DFT results

At the PBE0-D3(BJ)//ωB97X-D3(BJ) level, the gas-phase dissociative electron attachment e⁻ + MnI(CO)5 → Mn(CO)5 + I⁻ (remark: not checked against measurements) shows a thermodynamic threshold energy at 0 K of -0.72 eV. At the ωB97M-V//ωB97X-D3(BJ) level, the O-loss channel forming AsH⁻ in DEA to gaseous As(O)H (remark: not checked against measurements) shows a thermodynamic threshold energy at 0 K of 3.51 eV. According to PBE0-D3(BJ)//ωB97X-D3(BJ), the gas-phase dissociative electron attachment e⁻ + BMe(NEt2) → B(NEt2) + CH3⁻ (remark: not checked against measurements) has a thermodynamic threshold energy at 0 K of 3.21 eV. At the r2SCAN-D4//ωB97X-D3(BJ) level, the O-loss channel forming WO(OH)2⁻ in DEA to gaseous WO2(OH)2 (remark: not checked against measurements) shows a thermodynamic threshold energy at 0 K of 6.52 eV. At the B2GP-PLYP-D3(BJ)//ωB97X-D3(BJ) level, the gas-phase dissociative electron attachment e⁻ + InF3(OMe2) → InF3⁻ + Me2O (remark: not checked against measurements) shows a thermodynamic threshold energy at 0 K of -1.25 eV. According to PBE0-D3(BJ)//ωB97X-D3(BJ), the appearance of Cl⁺ from gaseous HfHCl3 under electron impact (co-products: HfHCl2 + 2 e⁻) (remark: not checked against measurements) has a thermodynamic threshold energy at 0 K of 18.33 eV. According to r2SCAN-D4//ωB97X-D3(BJ), the gas-phase ion-pair formation e⁻ + HfMeF2 → HfF2⁺ + CH3⁻ + e⁻ (remark: not checked against measurements) has a thermodynamic threshold energy at 0 K of 10.72 eV. At the B2GP-PLYP-D3(BJ)//ωB97X-D3(BJ) level, the gas-phase EI fragmentation PH(NH2) + e⁻ → [P(NH2)]⁺ + H + 2e⁻ (remark: not checked against measurements; a structure keeps a stray imaginary mode) shows a thermodynamic threshold energy at 0 K of 10.60 eV. According to PBE0-D3(BJ)//ωB97X-D3(BJ), the gas-phase reaction e + AuCl(CO) → CO⁺ + AuCl + 2e (remark: not checked against measurements) has a thermodynamic threshold energy at 0 K of 16.44 eV. At the CCSD(T)//ωB97X-D3(BJ) level, the gas-phase dissociative ionization e⁻ + AlH(iPr) → AlH⁺ + iPr + 2 e⁻ (remark: not checked against measurements) shows a thermodynamic threshold energy at 0 K of 9.78 eV. According to r2SCAN-D4//ωB97X-D3(BJ), the gas-phase dissociative ionization e⁻ + Zr(NEt2)4 → Zr(NEt2)3 + NEt2⁺ (rearranged) + 2 e⁻ (remark: not checked against measurements) has a thermodynamic threshold energy at 0 K of 8.72 eV. At the B2GP-PLYP-D3(BJ)//ωB97X-D3(BJ) level, the gas-phase dissociative electron attachment e⁻ + BMe2(StBu) → BMe(StBu)⁻ + CH3 (remark: not checked against measurements) shows a thermodynamic threshold energy at 0 K of 3.70 eV. At the PBE0-D3(BJ)//ωB97X-D3(BJ) level, the gas-phase ion-pair formation e⁻ + AsHCl2 → AsCl2⁺ + H⁻ + e⁻ (remark: not checked against measurements) shows a thermodynamic threshold energy at 0 K of 10.73 eV. At the PBE0-D3(BJ)//ωB97X-D3(BJ) level, the gas-phase dissociative ionization e⁻ + AlH2(NHtBu) → AlH(NHtBu)⁺ + H + 2 e⁻ (remark: not checked against measurements) shows a thermodynamic threshold energy at 0 K of 9.64 eV. At the r2SCAN-D4//ωB97X-D3(BJ) level, the gas-phase ion-pair formation e⁻ + ReO2Me → Re(O)Me⁺ + O⁻ + e⁻ (remark: not checked against measurements; a ground state's spin is unsure) shows a thermodynamic threshold energy at 0 K of 13.80 eV. According to B2GP-PLYP-D3(BJ)//ωB97X-D3(BJ), the H-loss channel forming AsHI⁻ in DEA to gaseous AsH2I (remark: not checked against measurements) has a thermodynamic threshold energy at 0 K of 1.18 eV.